Task: estimate the DFT (PBEsol) result for Rb2KAu3Bi2 (R-3m) (at 2 GPa).
Answer: lowest optical phonon at the zone centre (negative if imaginary) 31.23 cm⁻¹

Task: estimate the DFT (PBEsol) result for ScZr4Zn (Cmmm) (on the lattice of ScZr4Mg).
Answer: lowest optical phonon at the zone centre (negative if imaginary) 51.59 cm⁻¹

Q: What does DFT (PBEsol) give for Ba2LaRuO6 (No. 2) (+1% biaxial strain parallel to (100)) (remark: not the ground state)?
A: The lowest optical phonon at the zone centre (negative if imaginary) is 54.13 cm⁻¹.

Task: estimate the MACE-MPA-0 (machine-learned potential) result for monoclinic Mg$_{3}$Zn$_{3}$S$_{2}$Se$_{4}$ (Cm, #8) (under uniaxial strain of -1% in the [010] direction).
Answer: lowest optical phonon at the zone centre (negative if imaginary) 50.92 cm⁻¹

Task: estimate the r2SCAN meta-GGA result for NiSiO3 (R3c).
Answer: lowest optical phonon at the zone centre (negative if imaginary) 234.0 cm⁻¹

Q: What does HSE06 hybrid DFT give for orthorhombic TiCoZn (Cmcm, #63) (constrained to the ZrCoZn lattice)?
A: The lowest optical phonon at the zone centre (negative if imaginary) is 57.70 cm⁻¹.

Q: What does PET-OMat-S+D3(BJ) (machine-learned potential) give for tetragonal InGa$_{2}$AlAs$_{4}$ (I$\bar{4}$, #82)?
A: The lowest optical phonon at the zone centre (negative if imaginary) is 57.57 cm⁻¹.

Q: What does HSE06 hybrid DFT give for tetragonal NiCu$_{4}$ (I4/m, #87)?
A: The lowest optical phonon at the zone centre (negative if imaginary) is 154.6 cm⁻¹.